DFT results

The Ca_Ba defect in Ba2WInO6 (Fm-3m, cubic) (sublattice concentration 1/8) was studied in HSE (remark: doubtful: it includes the strain energy of another functional's geometry), where its ΔE_sub equals 0.79 eV. Within r2SCAN+SOC, Cd substituting for Zn (next to 3 Pt and 5 Zn) in Ca3Pt4Zn7 (P-1) (1 in 14) (remark: doubtful: it includes the strain energy of another functional's geometry) is found to have a ΔE_sub of 0.31 eV. The Cu_Mn defect (12-fold site) in Mn23C6 (Fm-3m, cubic) (sublattice concentration 1/23) was studied in r²SCAN (remark: doubtful), where its ΔE_sub equals -0.22 eV. The I_Se defect (site 4 of 7) in NbW3Se7Te (P3m1, trigonal) (sublattice concentration 1/21) was studied in optB86b-vdW (remark: doubtful: it includes the strain energy of another functional's geometry), where its ΔE_sub equals 0.02 eV. Within PET-MAD-S 1.6+D3(BJ) (machine-learned potential), As substituting for Te (next to 2 Cu) in YCuTe2 (P2/m) (1 in 16) is found to have a ΔE_sub of 0.62 eV. Within r²SCAN, the Ge_Si defect in wurtz-kesterite Cu2ZnSiS4 (sublattice concentration 1/4) is found to have a ΔE_sub of 0.96 eV. The Pb_Sb defect in SnSbAs2 (R3m, rhombohedral) (sublattice concentration 1/7) was studied in GAM (remark: doubtful: it includes the strain energy of another functional's geometry), where its ΔE_sub equals 0.20 eV. Within WC, the Ca_Sr defect in Sr2Pt3AgAl4 (P-4m2, tetragonal) (sublattice concentration 1/8) (remark: doubtful: it includes the strain energy of another functional's geometry) is found to have a ΔE_sub of 0.00 eV. The Cd_Tl defect (6-fold site) in Nb2Tl5S4Br9 (C2/m, monoclinic) (sublattice concentration 1/10) was studied in rev-vdW-DF2 (remark: doubtful: it includes the strain energy of another functional's geometry), where its ΔE_sub equals 1.36 eV. Within GGA-PBEsol, the Au_Fe defect in CsCl-type FeSi (sublattice concentration 1/16) is found to have a ΔE_sub of 4.36 eV. Within TPSS, the Ca_W defect (12-fold site) in beta-W (sublattice concentration 1/32) (remark: doubtful: it includes the strain energy of another functional's geometry) is found to have a ΔE_sub of 4.94 eV. The Fe_Co defect in Sc3CoIn (P63/mmc, hexagonal) (sublattice concentration 1/6) was studied in HSE, where its ΔE_sub equals 1.37 eV. The Bi_Sb defect (next to 3 S and 3 Te) in Sb2S2Te (R3m, rhombohedral) (sublattice concentration 1/14) was studied in rVV10, where its ΔE_sub equals -0.24 eV. Within rev-vdW-DF2, Sb substituting for Os in OsBr4 (Cmmm) (1 in 6) is found to have a ΔE_sub of -1.79 eV. Within DFT-LDA, the S_Se defect in 2H-NbSe2 (sublattice concentration 1/16) (remark: doubtful: it includes the strain energy of another functional's geometry) is found to have a ΔE_sub of -0.54 eV. The Pb_Ge defect in Ag2GeSeTe2 (Cm, monoclinic) (sublattice concentration 1/6) was studied in optB88-vdW (remark: doubtful: it includes the strain energy of another functional's geometry), where its ΔE_sub equals 0.10 eV.